Simulation summary

Sr2Sb2O2S3 (C2/m), ε_biax = -2.4% in the (001) plane by DFT-PBEsol (remark: doubtful) -> mean electronic relative permittivity 9.237, long-wavelength refractive index (mean over directions) 3.039